Ti 2p core-level photoemission in Ba7SrTi8O24 [No. 107] (reference: titanium, in space group 194) was studied in DFT-r2SCAN, where its binding energy E_B (E_VBM = 0) equals 455.50 eV, its binding energy shift ΔE_B equals 1.70 eV, its initial-state CLS equals -0.02 eV and its core-level shift due to final-state effects equals 1.72 eV. Y 3d5/2 core-level photoemission in Y4C3 [No. 220] was studied in DFT-HSE06, where its binding energy E_B (E_VBM = 0) equals 154.26 eV.